Relaxed structures from a DFT study of Fe on Si's site at the C core of the Lomer edge dislocation in SiC (F-43m)

They can include metastable forms and reference structures, such as a clean host or a free molecule. Learned potentials proposed many of the starting structures, and made any amorphous part.

The defect in the dipole's cell (C280FeSi279, charge -2, net moment 4 μB), relaxed in r2SCAN:
560
Lattice="15.3561 -15.482 -1.5404 15.3562 15.482 1.5401 0 0 12.3218" pbc="T T T"
C 23.541 -3.791 -0.072
Si 15.322 -13.815 0
C 16.977 -12.721 0
C 13.928 -12.642 0
Si 15.753 -9.395 0
Si 18.833 -9.44 0
Si 12.739 -9.322 0
Si 9.729 -9.213 0
C 20.432 -8.358 0
C 14.277 -8.265 0
C 17.316 -8.304 0
C 8.187 -8.197 0
C 11.27 -8.21 0
Si 6.649 -5.165 0
Si 9.726 -5.165 0
Si 12.735 -5.074 0
Si 15.735 -4.988 0
Si 18.832 -4.943 0.002
Si 21.992 -4.877 -0.005
Si 25.094 -4.879 -0.005
C 8.188 -4.179 0
C 5.18 -4.061 0
C 11.196 -4.061 0
C 14.161 -3.907 0
C 17.211 -3.86 0.001
C 20.338 -3.791 0.003
C 26.75 -3.791 0.003
Si 7.039 -1.041 0
Si 9.337 -1.041 0
Si 4.181 -0.676 0.001
Si 12.195 -0.677 0
Si 1.133 -0.579 0.001
Si 15.244 -0.58 0.001
Si 18.346 -0.509 0.003
Si 28.743 -0.508 0.003
Si 21.519 -0.369 0.02
Si 25.571 -0.362 0.017
C 15.083 -14.898 1.541
Si 14.08 -11.561 1.541
Si 17.129 -11.629 1.541
C 18.763 -10.561 1.541
C 15.67 -10.486 1.541
C 12.679 -10.374 1.541
Si 8.187 -7.187 1.54
Si 11.273 -7.19 1.54
Si 14.29 -7.197 1.541
Si 17.332 -7.189 1.541
Si 20.445 -7.199 1.541
Si 23.543 -7.203 1.541
C 6.641 -6.179 1.54
C 9.734 -6.179 1.541
C 12.777 -6.12 1.541
C 15.787 -6.083 1.541
C 18.868 -6.076 1.541
C 21.987 -6.047 1.541
Si 8.188 -3.177 1.54
Si 5.253 -3.018 1.541
Si 11.123 -3.018 1.54
Si 14.035 -2.821 1.541
Si 17.083 -2.753 1.541
Si 20.244 -2.639 1.541
Si 26.847 -2.641 1.541
Fe 23.565 -2.441 1.538
C 6.774 -2.051 1.54
C 9.602 -2.051 1.541
C 3.938 -1.758 1.541
C 12.438 -1.759 1.54
C 15.448 -1.667 1.541
C 18.519 -1.604 1.54
C 28.571 -1.604 1.54
C 21.609 -1.398 1.541
C 25.486 -1.392 1.54
Si 6.239 1.437 1.541
Si 10.137 1.436 1.541
Si 3.054 1.601 1.541
Si 13.322 1.601 1.541
Si 16.409 1.667 1.541
Si 19.425 1.764 1.541
Si 27.662 1.765 1.54
Si 22.254 2.074 1.54
Si 24.832 2.076 1.54
C 8.187 2.407 1.541
C 4.785 2.655 1.541
C 11.59 2.655 1.541
C 14.754 2.761 1.541
C 17.803 2.84 1.541
C 20.699 3.047 1.54
C 26.388 3.048 1.54
C 23.543 3.319 1.54
Si 6.624 5.948 1.54
Si 9.751 5.947 1.54
Si 12.898 6.041 1.541
Si 15.978 6.087 1.541
Si 18.992 6.159 1.54
Si 22.002 6.269 1.54
C 8.187 7.104 1.54
C 11.299 7.124 1.54
C 14.415 7.178 1.541
C 17.454 7.217 1.54
C 20.461 7.272 1.54
Si 18.996 10.408 1.54
Si 12.9 10.539 1.542
Si 15.997 10.493 1.541
C 14.521 11.622 1.541
C 17.57 11.575 1.541
Si 15.319 -13.816 3.081
C 16.975 -12.722 3.081
C 13.927 -12.642 3.085
Si 15.752 -9.395 3.081
Si 18.833 -9.44 3.081
Si 12.739 -9.322 3.081
Si 9.729 -9.212 3.081
C 20.431 -8.358 3.081
C 14.277 -8.265 3.081
C 17.316 -8.304 3.081
C 8.187 -8.197 3.081
C 11.27 -8.209 3.081
Si 6.649 -5.165 3.081
Si 9.726 -5.164 3.081
Si 12.735 -5.073 3.081
Si 15.735 -4.988 3.081
Si 18.832 -4.943 3.079
Si 21.992 -4.876 3.087
Si 25.093 -4.878 3.086
C 8.188 -4.179 3.081
C 5.18 -4.061 3.081
C 11.196 -4.061 3.081
C 14.161 -3.907 3.081
C 17.211 -3.86 3.08
C 20.337 -3.791 3.078
C 26.749 -3.791 3.078
Si 7.039 -1.041 3.081
Si 9.337 -1.041 3.081
Si 4.182 -0.676 3.081
Si 12.195 -0.677 3.081
Si 1.133 -0.579 3.08
Si 15.244 -0.58 3.08
Si 18.346 -0.509 3.078
Si 28.743 -0.508 3.078
Si 21.519 -0.369 3.062
Si 25.571 -0.362 3.064
C 5.902 0.376 3.081
C 10.473 0.376 3.081
C 2.808 0.517 3.081
C 13.568 0.518 3.081
C 16.648 0.584 3.081
C 19.728 0.702 3.092
C 27.36 0.701 3.092
C 22.719 1.063 3.081
C 24.368 1.065 3.081
Si 8.188 3.579 3.081
Si 4.911 3.763 3.081
Si 11.464 3.763 3.081
Si 14.602 3.853 3.081
Si 17.65 3.92 3.082
Si 20.608 4.094 3.081
Si 26.479 4.095 3.081
Si 23.543 4.279 3.08
C 6.597 4.78 3.081
C 9.777 4.78 3.081
C 12.967 4.921 3.081
C 16.061 4.997 3.081
C 19.052 5.107 3.081
C 22.013 5.267 3.081
C 25.074 5.267 3.081
Si 11.286 8.283 3.081
Si 14.399 8.292 3.081
Si 17.442 8.285 3.081
Si 20.458 8.292 3.081
C 9.744 9.435 3.081
C 12.863 9.406 3.081
C 15.944 9.399 3.081
C 18.954 9.362 3.081
Si 14.65 12.728 3.081
Si 17.698 12.661 3.081
C 16.285 13.815 3.081
C 23.541 -3.791 3.153
C 15.071 -14.903 4.621
Si 14.079 -11.561 4.623
Si 17.127 -11.629 4.621
C 18.762 -10.562 4.621
C 15.669 -10.486 4.622
C 12.678 -10.374 4.622
Si 8.187 -7.186 4.621
Si 11.273 -7.189 4.621
Si 14.289 -7.196 4.621
Si 17.331 -7.19 4.621
Si 20.439 -7.207 4.625
Si 23.543 -7.209 4.624
C 6.641 -6.178 4.621
C 9.734 -6.178 4.621
C 12.777 -6.12 4.621
C 15.787 -6.083 4.621
C 18.867 -6.077 4.621
C 21.978 -6.059 4.628
Si 8.188 -3.176 4.621
Si 5.251 -3.018 4.621
Si 11.125 -3.018 4.621
Si 14.042 -2.821 4.62
Si 17.099 -2.756 4.618
Si 20.262 -2.668 4.611
Si 26.824 -2.668 4.611
Si 23.538 -2.572 4.578
C 6.772 -2.051 4.621
C 9.603 -2.051 4.621
C 3.932 -1.759 4.621
C 12.443 -1.759 4.621
C 15.461 -1.669 4.62
C 18.555 -1.608 4.619
C 28.534 -1.608 4.619
C 21.762 -1.482 4.615
C 25.327 -1.48 4.613
Si 6.238 1.436 4.621
Si 10.138 1.436 4.621
Si 3.052 1.6 4.621
Si 13.323 1.6 4.621
Si 16.412 1.666 4.621
Si 19.425 1.765 4.622
Si 27.661 1.765 4.622
Si 22.253 2.076 4.616
Si 24.833 2.077 4.616
C 8.187 2.407 4.621
C 4.784 2.655 4.621
C 11.591 2.655 4.621
C 14.756 2.761 4.622
C 17.804 2.84 4.625
C 20.699 3.048 4.623
C 26.388 3.049 4.623
C 23.543 3.318 4.622
Si 6.624 5.948 4.622
Si 9.751 5.948 4.622
Si 12.898 6.041 4.621
Si 15.978 6.087 4.622
Si 18.992 6.16 4.621
Si 22.002 6.269 4.621
C 8.187 7.104 4.622
C 11.299 7.124 4.622
C 14.415 7.178 4.621
C 17.454 7.217 4.621
C 20.461 7.273 4.621
Si 18.996 10.408 4.621
Si 12.899 10.539 4.619
Si 15.997 10.494 4.621
C 14.521 11.622 4.62
C 17.57 11.575 4.621
Si 15.314 -13.819 6.161
C 16.971 -12.724 6.161
C 13.919 -12.649 6.161
Si 15.752 -9.394 6.161
Si 18.83 -9.443 6.163
Si 12.738 -9.321 6.161
Si 9.728 -9.212 6.161
C 20.429 -8.362 6.164
C 14.277 -8.265 6.161
C 17.316 -8.304 6.161
C 8.187 -8.196 6.161
C 11.27 -8.209 6.161
Si 6.649 -5.164 6.161
Si 9.726 -5.164 6.161
Si 12.736 -5.073 6.161
Si 15.736 -4.988 6.161
Si 18.828 -4.948 6.159
Si 21.972 -4.885 6.156
Si 25.114 -4.884 6.157
C 8.188 -4.179 6.161
C 5.179 -4.06 6.161
C 11.197 -4.06 6.161
C 14.164 -3.907 6.161
C 17.215 -3.86 6.161
C 20.34 -3.793 6.16
C 26.747 -3.792 6.16
C 23.544 -3.694 6.168
Si 7.038 -1.04 6.161
Si 9.338 -1.041 6.161
Si 4.178 -0.677 6.161
Si 12.198 -0.677 6.161
Si 1.125 -0.582 6.161
Si 15.251 -0.582 6.16
Si 18.358 -0.517 6.159
Si 28.729 -0.516 6.159
Si 21.554 -0.377 6.152
Si 25.532 -0.377 6.152
C 5.899 0.376 6.161
C 10.476 0.376 6.161
C 2.802 0.516 6.161
C 13.573 0.516 6.161
C 16.66 0.579 6.161
C 19.755 0.679 6.161
C 27.332 0.678 6.161
C 22.723 1.065 6.16
C 24.363 1.065 6.16
Si 8.188 3.578 6.162
Si 4.91 3.762 6.162
Si 11.465 3.762 6.162
Si 14.604 3.852 6.162
Si 17.652 3.92 6.163
Si 20.608 4.095 6.161
Si 26.478 4.096 6.161
Si 23.543 4.28 6.161
C 6.597 4.78 6.162
C 9.778 4.779 6.162
C 12.969 4.92 6.162
C 16.062 4.997 6.163
C 19.052 5.108 6.162
C 22.013 5.268 6.162
C 25.073 5.267 6.162
Si 11.292 8.275 6.165
Si 14.4 8.292 6.161
Si 17.442 8.285 6.161
Si 20.458 8.292 6.161
C 9.754 9.424 6.169
C 12.864 9.406 6.161
C 15.944 9.399 6.162
C 18.954 9.362 6.161
Si 14.633 12.725 6.159
Si 17.69 12.661 6.161
C 16.271 13.813 6.16
C 15.071 -14.903 7.702
Si 14.078 -11.561 7.7
Si 17.126 -11.631 7.701
C 18.76 -10.565 7.701
C 15.668 -10.486 7.7
C 12.678 -10.374 7.701
Si 8.187 -7.186 7.702
Si 11.273 -7.189 7.702
Si 14.29 -7.196 7.701
Si 17.33 -7.191 7.701
Si 20.439 -7.205 7.701
Si 23.544 -7.21 7.701
C 6.641 -6.178 7.702
C 9.734 -6.178 7.702
C 12.778 -6.119 7.701
C 15.788 -6.082 7.701
C 18.868 -6.076 7.701
C 21.988 -6.042 7.701
Si 8.188 -3.176 7.702
Si 5.25 -3.018 7.702
Si 11.126 -3.018 7.702
Si 14.043 -2.821 7.701
Si 17.101 -2.758 7.701
Si 20.263 -2.67 7.701
Si 26.824 -2.67 7.701
Si 23.543 -2.55 7.701
C 6.772 -2.05 7.701
C 9.604 -2.051 7.702
C 3.931 -1.759 7.702
C 12.445 -1.759 7.701
C 15.464 -1.67 7.701
C 18.559 -1.611 7.701
C 28.529 -1.61 7.701
C 21.771 -1.482 7.701
C 25.316 -1.481 7.701
Si 6.236 1.435 7.701
Si 10.139 1.435 7.701
Si 3.049 1.599 7.701
Si 13.326 1.599 7.701
Si 16.417 1.663 7.701
Si 19.437 1.755 7.701
Si 27.649 1.756 7.701
Si 22.254 2.077 7.701
Si 24.832 2.077 7.701
C 8.187 2.406 7.701
C 4.782 2.654 7.701
C 11.594 2.654 7.701
C 14.76 2.758 7.701
C 17.812 2.834 7.701
C 20.701 3.047 7.701
C 26.386 3.047 7.701
C 23.543 3.317 7.701
Si 6.623 5.944 7.703
Si 9.752 5.944 7.703
Si 12.9 6.039 7.703
Si 15.979 6.088 7.702
Si 18.992 6.161 7.702
Si 22.002 6.271 7.701
C 8.188 7.101 7.704
C 11.302 7.12 7.704
C 14.415 7.178 7.702
C 17.454 7.218 7.702
C 20.461 7.274 7.702
Si 18.995 10.409 7.701
Si 12.903 10.534 7.7
Si 15.996 10.494 7.701
C 14.516 11.622 7.701
C 17.568 11.575 7.701
Si 15.319 -13.816 9.241
C 16.975 -12.722 9.241
C 13.927 -12.642 9.237
Si 15.752 -9.395 9.241
Si 18.831 -9.443 9.24
Si 12.739 -9.322 9.241
Si 9.728 -9.213 9.242
C 20.429 -8.362 9.239
C 14.277 -8.265 9.241
C 17.315 -8.304 9.241
C 8.187 -8.197 9.241
C 11.27 -8.209 9.241
Si 6.649 -5.164 9.242
Si 9.726 -5.164 9.242
Si 12.736 -5.073 9.242
Si 15.736 -4.988 9.242
Si 18.828 -4.948 9.243
Si 21.972 -4.885 9.246
Si 25.114 -4.884 9.246
C 8.188 -4.179 9.242
C 5.179 -4.06 9.242
C 11.197 -4.06 9.242
C 14.164 -3.907 9.242
C 17.215 -3.86 9.242
C 20.34 -3.793 9.243
C 26.747 -3.793 9.243
C 23.543 -3.694 9.235
Si 7.038 -1.04 9.242
Si 9.338 -1.041 9.242
Si 4.178 -0.677 9.242
Si 12.198 -0.677 9.242
Si 1.125 -0.582 9.242
Si 15.251 -0.582 9.242
Si 18.358 -0.517 9.244
Si 28.729 -0.516 9.244
C 5.899 0.376 9.242
C 10.476 0.376 9.242
C 2.802 0.516 9.242
C 13.573 0.516 9.242
C 16.66 0.579 9.242
C 19.755 0.678 9.242
C 27.332 0.678 9.241
C 22.723 1.065 9.243
C 24.363 1.065 9.243
Si 8.188 3.577 9.242
Si 4.909 3.761 9.242
Si 11.466 3.76 9.242
Si 14.605 3.851 9.241
Si 17.652 3.92 9.24
Si 20.608 4.095 9.242
Si 26.478 4.096 9.241
Si 23.543 4.28 9.242
C 6.596 4.777 9.242
C 9.778 4.777 9.242
C 12.971 4.918 9.241
C 16.062 4.996 9.24
C 19.053 5.108 9.241
C 22.014 5.267 9.241
C 25.073 5.267 9.241
Si 11.292 8.276 9.242
Si 14.401 8.291 9.242
Si 17.441 8.285 9.242
Si 20.458 8.293 9.242
C 9.743 9.44 9.242
C 12.863 9.406 9.242
C 15.943 9.4 9.242
C 18.954 9.363 9.242
Si 14.631 12.724 9.242
Si 17.689 12.66 9.242
C 16.268 13.813 9.242
Si 21.554 -0.377 9.251
Si 25.532 -0.377 9.25
C 15.083 -14.898 10.781
Si 14.08 -11.561 10.781
Si 17.129 -11.629 10.782
C 18.763 -10.561 10.782
C 15.67 -10.486 10.781
C 12.679 -10.374 10.781
Si 8.187 -7.187 10.782
Si 11.273 -7.19 10.782
Si 14.289 -7.197 10.782
Si 17.33 -7.19 10.782
Si 20.439 -7.207 10.778
Si 23.543 -7.209 10.779
C 6.641 -6.178 10.782
C 9.734 -6.179 10.782
C 12.777 -6.12 10.782
C 15.787 -6.083 10.782
C 18.867 -6.077 10.782
C 21.978 -6.059 10.774
Si 8.188 -3.176 10.782
Si 5.251 -3.018 10.782
Si 11.125 -3.018 10.782
Si 14.042 -2.821 10.782
Si 17.099 -2.756 10.785
Si 20.262 -2.668 10.792
Si 26.824 -2.668 10.791
Si 23.538 -2.572 10.824
C 6.772 -2.05 10.782
C 9.603 -2.051 10.782
C 3.932 -1.759 10.782
C 12.443 -1.759 10.782
C 15.461 -1.669 10.783
C 18.554 -1.608 10.784
C 28.534 -1.608 10.784
C 21.762 -1.482 10.788
C 25.326 -1.48 10.79
Si 6.238 1.436 10.782
Si 10.138 1.436 10.782
Si 3.052 1.599 10.782
Si 13.324 1.6 10.782
Si 16.412 1.666 10.782
Si 19.425 1.765 10.781
Si 27.661 1.765 10.78
Si 22.253 2.076 10.787
Si 24.833 2.077 10.787
C 8.187 2.406 10.782
C 4.783 2.654 10.782
C 11.592 2.654 10.782
C 14.757 2.76 10.781
C 17.804 2.84 10.777
C 20.699 3.048 10.78
C 26.388 3.048 10.78
C 23.543 3.318 10.781
Si 6.623 5.944 10.781
Si 9.752 5.944 10.781
Si 12.9 6.038 10.78
Si 15.979 6.087 10.781
Si 18.992 6.16 10.782
Si 22.002 6.269 10.782
C 8.188 7.102 10.78
C 11.302 7.12 10.779
C 14.415 7.178 10.781
C 17.454 7.217 10.782
C 20.461 7.273 10.782
Si 18.995 10.409 10.782
Si 12.904 10.534 10.784
Si 15.996 10.494 10.782
C 14.516 11.622 10.783
C 17.568 11.575 10.782
C 5.902 0.376 12.322
C 10.473 0.376 12.322
C 2.807 0.517 12.322
C 13.568 0.517 12.322
C 16.649 0.584 12.322
C 19.728 0.702 12.311
C 27.36 0.701 12.31
C 22.719 1.063 12.321
C 24.368 1.065 12.321
Si 8.188 3.579 12.322
Si 4.911 3.762 12.322
Si 11.464 3.762 12.322
Si 14.603 3.852 12.322
Si 17.651 3.92 12.321
Si 20.608 4.094 12.322
Si 26.479 4.095 12.322
Si 23.543 4.279 12.322
C 6.597 4.78 12.322
C 9.777 4.78 12.322
C 12.968 4.921 12.322
C 16.061 4.996 12.321
C 19.052 5.107 12.322
C 22.013 5.267 12.322
C 25.074 5.267 12.322
Si 11.292 8.274 12.318
Si 14.401 8.291 12.322
Si 17.442 8.285 12.322
Si 20.458 8.292 12.322
C 9.754 9.424 12.314
C 12.864 9.405 12.322
C 15.944 9.399 12.322
C 18.954 9.362 12.322
Si 14.633 12.725 12.325
Si 17.69 12.661 12.323
C 16.271 13.813 12.323
